Calculated properties

Q: What does HSE06+SOC give for Cu2ZrTe3 (C2/m, #12)?
A: The undoped Seebeck coefficient (300 K) is 101 μV/K, the undoped Seebeck coefficient (600 K) is 36 μV/K and the undoped Seebeck coefficient (900 K) is 15 μV/K.